Simulation summary

hybrid organosilica glass (SiCOH) with CH2 substituted for one in four bridging oxygens (simulation cell Si32C16O48H32), one Ar atom, at one cell's bottleneck, centred 1.65 Å from the nearest atom of the undisturbed glass, closest contact Ar to H 2.33 Å by PBE0-D3(BJ) on r2SCAN+rVV10 geometries (remark: not checked against measurements; the glass is a bond-switching model) → activation energy of permeability (peak of the lowest-barrier path across the glass, gas-phase reference) 0.36 eV, Ea for diffusion (highest transition state on the easiest route through the glass vs. the most stable site) 0.59 eV
the aqueous cleavage of the Si-N bond of Si(OH)3-NHCH3 (a cluster model of SiCN) by H3PO4, 3 further explicit waters, etchant at 1 mol/L, associative path by PBE0-D3(BJ)/SMD//B3LYP-D4 (remark: this method missed its lab check) → relative Gibbs energy of the pre-reactive complex (25 °C, separated reactants as zero) -27.7 kJ mol⁻¹, first transition-state free energy referenced to the reactants at infinite separation (silicon–oxygen bond formation, 25 °C) -8.3 kJ mol⁻¹, Gibbs free energy change for forming the intermediate adduct from the separated reactants at 25 °C -38.1 kJ mol⁻¹, ΔG(TS2, Si–N cleavage + H transfer) vs. separated reactants at 25 °C -9.5 kJ mol⁻¹, G(product complex) − G(separated reactants) at 25 °C -86.7 kJ mol⁻¹